With r2SCAN+U+rVV10 shifted to the HSE06 gap, we obtain for monoclinic CsZnVCl<sub>6</sub> (space group C2, monoclinic) a RI at 589 nm (30° from the c axis) of 1.73, a refractive index at 589 nm in a direction 32° from the a axis of 1.76 and a refractive index at 589 nm in a direction 7° from the b axis of 1.76. With r2SCAN shifted to the HSE06 gap, we obtain for Sr2BiAlS5 (space group Cmc21) a real part of the refractive index for E ∥ a at 589 nm of 2.69, a n<sub>b</sub>(589 nm) of 2.62 and a real part of the refractive index for E ∥ c at 589 nm of 2.62. Calculations on 1T-stannic selenide with r2SCAN+rVV10 shifted to the HSE06 gap yield a refractive index at 589 nm (E ⊥ c) of 3.63 and a real part of the refractive index for E ∥ c at 589 nm of 4.10. Measurements on it find a refractive index of 3.26 (in the basal plane) and a refractive index of 2.88 (along c). Calculations on tetragonal YZnPO (space group P4/nmm, tetragonal) with r2SCAN shifted to the HSE06 gap yield a refractive index at 589 nm (E ⊥ c) of 3.17 and a real part of the refractive index for E ∥ c at 589 nm of 2.91. With r2SCAN+rVV10 shifted to the HSE06 gap, we obtain for triclinic KCu<sub>2</sub>HfBr<sub>8</sub> (space group P-1, triclinic) a refractive index at 589 nm in a direction 27° from the b axis of 1.50, a refractive index at 589 nm in a direction 53° from the a axis of 1.94 and a refractive index at 589 nm in a direction 38° from the a axis of 2.09. Calculations on triclinic C<sub>12</sub>H<sub>11</sub>N<sub>5</sub>O<sub>6</sub>S (space group P-1, triclinic) with r2SCAN+rVV10 shifted to the HSE06 gap yield a refractive index at 589 nm in a direction 40° from the a axis of 1.73, a refractive index at 589 nm in a direction 50° from the a axis of 1.78 and a refractive index at 589 nm in a direction 36° from the b axis of 2.04. With r2SCAN shifted to the HSE06 gap, we obtain for Ba1 Ir1 O6 Ti1 (space group P312) a refractive index at 589 nm (E ⊥ c) of 2.90 and a real part of the refractive index for E ∥ c at 589 nm of 2.38. Calculations on SmZn3P3 (space group P63/mmc) with r2SCAN shifted to the HSE06 gap yield a refractive index at 589 nm (E ⊥ c) of 4.14 and a real part of the refractive index for E ∥ c at 589 nm of 4.83. Calculations on monoclinic C<sub>5</sub>H<sub>4</sub>Br<sub>2</sub>CuN (space group P2<sub>1</sub>/c, monoclinic) with r2SCAN+rVV10 shifted to the HSE06 gap yield a n<sub>b</sub>(589 nm) of 1.80, an index of refraction at 589 nm approximately perpendicular to the bc-plane of 2.02 and a RI at 589 nm (4° from the c axis) of 2.12. With r2SCAN+rVV10 shifted to the HSE06 gap, we obtain for monoclinic C<sub>34</sub>H<sub>28</sub>CaN<sub>2</sub>O<sub>8</sub>P<sub>2</sub> (space group C2, monoclinic) a refractive index at 589 nm normal to the bc plane of 1.60, a n<sub>b</sub>(589 nm) of 1.82 and a real part of the refractive index for E ∥ c at 589 nm of 1.91. Calculations on monoclinic Mn(BF<sub>4</sub>)F (space group C2/c, monoclinic) with r2SCAN+U shifted to the HSE06 gap yield a n<sub>b</sub>(589 nm) of 1.38, a refractive index at 589 nm normal to the bc plane of 1.38 and a real part of the refractive index for E ∥ c at 589 nm of 1.40. With r2SCAN shifted to the HSE06 gap, we obtain for tetragonal Li<sub>2</sub>BaBe<sub>4</sub>O<sub>6</sub> (space group P4/ncc, tetragonal) a refractive index at 589 nm (E ⊥ c) of 1.76 and a real part of the refractive index for E ∥ c at 589 nm of 1.75. With r2SCAN+rVV10 shifted to the HSE06 gap, we obtain for orthorhombic In<sub>2</sub>GaBr<sub>3</sub> (space group Immm, orthorhombic) a real part of the refractive index for E ∥ a at 589 nm of 2.78, a n<sub>b</sub>(589 nm) of 2.80 and a real part of the refractive index for E ∥ c at 589 nm of 2.84. Calculations on orthorhombic YMnInS<sub>3</sub> (space group Pnma, orthorhombic) with r2SCAN shifted to the HSE06 gap yield a real part of the refractive index for E ∥ a at 589 nm of 3.31, a n<sub>b</sub>(589 nm) of 3.49 and a real part of the refractive index for E ∥ c at 589 nm of 3.80. With r2SCAN+rVV10 shifted to the HSE06 gap, we obtain for tetragonal Ba<sub>2</sub>SeF<sub>2</sub> (space group I4/mmm, tetragonal) a refractive index at 589 nm (E ⊥ c) of 2.04 and a real part of the refractive index for E ∥ c at 589 nm of 1.98. Calculations on K2Tl3AgBr6 (space group C2/m) with r2SCAN+rVV10 shifted to the HSE06 gap yield a refractive index at 589 nm in a direction 11° from the a axis of 2.05, a n<sub>b</sub>(589 nm) of 2.06 and a RI at 589 nm (30° from the c axis) of 2.11. With r2SCAN+U shifted to the HSE06 gap, we obtain for monoclinic BiCrAsO<sub>6</sub> (space group C2, monoclinic) a refractive index at 589 nm in a direction 40° from the a axis of 2.54, a refractive index at 589 nm in a direction 25° from the b axis of 2.75 and a RI at 589 nm (33° from the c axis) of 3.63. Calculations on rhombohedral Mg<sub>3</sub>Ni<sub>3</sub>MnO<sub>8</sub> (space group R-3m, rhombohedral) with r2SCAN+U shifted to the HSE06 gap yield a refractive index at 589 nm (E ⊥ c) of 2.06 and a real part of the refractive index for E ∥ c at 589 nm of 2.03. With r2SCAN shifted to the HSE06 gap, we obtain for BiHP4O12 (space group P-1) a refractive index at 589 nm in a direction 35° from the a axis of 1.68, a refractive index at 589 nm in a direction 45° from the b axis of 1.69 and a refractive index at 589 nm in a direction 50° from the b axis of 1.72. With r2SCAN+U shifted to the HSE06 gap, we obtain for triclinic Fe<sub>11</sub>Ga<sub>13</sub>O<sub>32</sub> (space group P-1, triclinic) a refractive index at 589 nm in a direction 13° from the a axis of 1.90, a RI at 589 nm (28° from the c axis) of 2.09 and a refractive index at 589 nm in a direction 41° from the b axis of 2.16. Calculations on GaNbF6 (space group R-3) with r2SCAN shifted to the HSE06 gap yield a refractive index at 589 nm (E ⊥ c) of 1.66 and a real part of the refractive index for E ∥ c at 589 nm of 1.70. With r2SCAN+rVV10 shifted to the HSE06 gap, we obtain for monoclinic Ag<sub>2</sub>PbCl<sub>4</sub> (space group C2/m, monoclinic) a refractive index at 589 nm normal to the bc plane of 2.00, a n<sub>b</sub>(589 nm) of 2.07 and a real part of the refractive index for E ∥ c at 589 nm of 2.09. Calculations on orthorhombic Ca<sub>2</sub>ZnAs<sub>2</sub> (space group Ibam, orthorhombic) with r2SCAN shifted to the HSE06 gap yield a real part of the refractive index for E ∥ a at 589 nm of 3.50, a n<sub>b</sub>(589 nm) of 3.54 and a real part of the refractive index for E ∥ c at 589 nm of 3.67. With r2SCAN+rVV10 shifted to the HSE06 gap, we obtain for C2H4Ba2F2O6S2 (space group P21/c) a RI at 589 nm (38° from the c axis) of 1.62, a n<sub>b</sub>(589 nm) of 1.63 and a refractive index at 589 nm in a direction 22° from the a axis of 1.64. With r2SCAN shifted to the HSE06 gap, we obtain for AcOCl (space group P4/nmm) a refractive index at 589 nm (E ⊥ c) of 1.95 and a real part of the refractive index for E ∥ c at 589 nm of 1.94. With r2SCAN+rVV10 shifted to the HSE06 gap, we obtain for monoclinic NaGaCl<sub>3</sub> (space group P2<sub>1</sub>/c, monoclinic) a n<sub>b</sub>(589 nm) of 1.73, a n (λ = 589 nm, E nearly ⊥ ab) of 1.74 and a refractive index at 589 nm in a direction 5° from the a axis of 1.76. Calculations on Fe2(C2O4)(HPO4)2·4H2O (space group P21/c) with r2SCAN+U+rVV10 shifted to the HSE06 gap yield a n<sub>b</sub>(589 nm) of 1.67, a RI at 589 nm (22° from the c axis) of 1.68 and a refractive index at 589 nm in a direction 43° from the a axis of 1.75. Calculations on SrEuH2Br2 (space group P4mm) with r2SCAN shifted to the HSE06 gap yield a refractive index at 589 nm (E ⊥ c) of 1.98 and a real part of the refractive index for E ∥ c at 589 nm of 1.96. With r2SCAN shifted to the HSE06 gap, we obtain for trigonal BaTiRuO<sub>6</sub> (space group P312, trigonal) a refractive index at 589 nm (E ⊥ c) of 1.00 and a real part of the refractive index for E ∥ c at 589 nm of 2.45. With r2SCAN+rVV10 shifted to the HSE06 gap, we obtain for monoclinic CuVO(SeO<sub>3</sub>)<sub>2</sub> (space group P2<sub>1</sub>/c, monoclinic) a refractive index at 589 nm normal to the bc plane of 1.93, a real part of the refractive index for E ∥ c at 589 nm of 2.05 and a n<sub>b</sub>(589 nm) of 2.31. With r2SCAN+rVV10 shifted to the HSE06 gap, we obtain for Li2Mg(SeO3)2 (space group P-3) a refractive index at 589 nm (E ⊥ c) of 1.81 and a real part of the refractive index for E ∥ c at 589 nm of 1.67. Calculations on orthorhombic C<sub>8</sub>H<sub>7</sub>F<sub>3</sub>O (space group P2<sub>1</sub>2<sub>1</sub>2<sub>1</sub>, orthorhombic) with r2SCAN+rVV10 shifted to the HSE06 gap yield a real part of the refractive index for E ∥ a at 589 nm of 1.64, a n<sub>b</sub>(589 nm) of 1.62 and a real part of the refractive index for E ∥ c at 589 nm of 1.73.